Calculated properties

According to DFT (PBEsol), vanadium replacing Si (site 2 of 3) in TaSi3C4 (space group P3m1) (1 of 12 replaced) has a lattice constant a of 3.152 Å, a lattice constant c of 10.57 Å, a mean distance from the doped site to its 4 nearest neighbours of 1.968 Å and a change in volume per atom of 0.578 %.
At the r2SCAN meta-GGA level, Rb2AsOF5 (space group I4mm) shows a lattice constant a of 5.904 Å and a lattice constant c of 8.992 Å.